Simulation summary

Calculations on an O dangling bond (backed by two Hf) with Cl in place of the O near the interface of amorphous HfO2 on monolayer WS2 (1.4 Å into the amorphous HfO2 from interface 2) with HISS (remark: one site in one model; shallow levels aren't counted) yield a stable charge across the gap of monolayer WS2 of 0.00 e.